Simulation summary

the abstraction reaction MoOCl4 + H → MoOCl3 + HCl in the gas phase was studied in CCSD(T)//ωB97X-D3(BJ) (remark: the same calculation in ωB97M-V missed its lab check on transition metals' reaction enthalpies), where its reaction enthalpy at 298 K equals -234.7 kJ/mol.

a freestanding (100)-oriented HfO2 thin film 6 cation layers thick, cut from the ferroelectric orthorhombic Pca2_1 phase (c as the polar axis, unpassivated) was studied in r2SCAN+rVV10 (remark: not checked against measurements), where its surface stress along the cell's 5.01 Å edge (positive if tensile) equals 1.30 N/m, its surface stress perpendicular to the cell's 5.01 Å edge (positive if tensile) equals 1.10 N/m and its magnitude of the shear surface stress along the cell's 5.01 Å edge equals 5.86 N/m.

the polar dissociation of an isolated TaH4 molecule to TaH3⁺ and H⁻ by electron impact was studied in PBE0-D3(BJ)//ωB97X-D3(BJ) (remark: not checked against measurements), where its thermochemical threshold energy at 0 K equals 10.12 eV.

An In atom (bonded to 5 O; to 6 O without the defect; 3.43 Å from the defect) (the lower in coupling of 2 such) at interstitial H (charge -1; as a hydroxyl; nearest metals Zn at 2.4 Å, Zn at 2.4 Å, Zn at 2.4 Å, Zn at 2.9 Å and Zn at 3.0 Å) in amorphous form of InGaZnO4 was studied in DFT-r2SCAN (remark: such values missed their lab check, which had only other elements; a learned potential made the glass; metals trap two of the electrons, and in HSE06 such forms are almost never as stable as charge +1; includes a lasting rearrangement of the glass; the sign means little, as η is near 1), where its quadrupole coupling C_Q of ¹¹⁵In equals -121 MHz and its field-gradient asymmetry η equals 0.90.

Al solute at the (10-13)[1-210] STGB in hcp Ru (1.5 at/nm² of solute) was studied in DFT-PBEsol (remark: the same calculation in r2SCAN missed its lab check), where its segregation energy from its most stable site in bulk Ru (negative if bound) (most stable site) equals -0.55 eV.

Within RPBE, F at the coincidence interface of Rh(111) with N-terminated TiN(111) (one solute atom per 1.00 nm², matched at 16:13 surface cells, rotated by 13.9°, TiN strained by -0.4% and -0.4%) (remark: not checked against measurements; an idealized interface, with no sites tried inside the TiN; a lower, rearranged form isn't counted) is found to have a segregation energy from a substitutional site in bulk Rh (negative if bound) (most stable site) of -1.65 eV.

Within PBE0-D3(BJ), the gas-phase reaction SiF3(NH2) → SiF2(NH2) + F is found to have a Si-F distance to the leaving ligand in the reactant of 1.578 Å, a total Wiberg-Mayer bond order to the leaving ligand of 0.67, a relaxed force constant of the bond that breaks of 570 N/m, a Bader charge on the leaving ligand in the reactant of -0.85 e and an electronic dissociation energy to unrelaxed fragments of 666 kJ/mol.

Within B2GP-PLYP-D3(BJ)//ωB97X-D3(BJ), the polar dissociation of an isolated ZrH2Cl2 molecule to ZrHCl2⁺ and H⁻ by electron impact (remark: not checked against measurements) is found to have a thermochemical threshold energy at 0 K of 10.04 eV.